Simulation summary

compound & case & functional & result \\
\hline
intermediate in the aqueous cleavage of the Ge-Ge bond of Ge(GeH3)3-GeH3 (a cluster model of germanium) by HF with H3O⁺ & 3 further explicit waters, etchant at 1 mol/L, its parts already together, dissociative path; at this point: with the bond broken and nothing in its place & B3LYP-D4/C-PCM & Ge(central)–Ge(leaving) bond length 3.205 Å \\
transition state in the aqueous oxidation of the Ge-Ge bond of Ge(GeH3)2(OH)-GeH3 (a cluster model of germanium) by H2O2 & 3 further explicit waters, etchant at 1 mol/L, one-step oxidation; at this point: 2 Ge-O bonds form, Ge-Ge breaks and O-O breaks & B3LYP-D4/C-PCM & Ge(central)–Ge(leaving) bond length 2.543 Å; unsigned wavenumber of the imaginary mode 497 1/cm; Ge···O distance for the bond being formed 2.082 Å; forming bond–leaving group bond angle 66 ° \\
the second transition state in the aqueous cleavage of the Ge-Ge bond of Ge(GeH3)(OH)2-GeH3 (a cluster model of germanium) by HF2⁻ & 4 further explicit waters, etchant at 1 mol/L, associative path; at this point: Ge-Ge breaks and H transfer & B3LYP-D4/C-PCM & Ge(central)–Ge(leaving) bond length 3.505 Å; unsigned wavenumber of the imaginary mode 46 1/cm \\
second transition state in the aqueous cleavage of the Ge-Ge bond of Ge(GeH3)2(OH)-GeH3 (a cluster model of germanium) by water (helped by H3PO4) & 3 further explicit waters, etchant at 1 mol/L, direct path with no adduct; at this point: 3 H transfers & B3LYP-D4/C-PCM & Ge(central)–Ge(leaving) bond length 4.187 Å; unsigned wavenumber of the imaginary mode 502 1/cm \\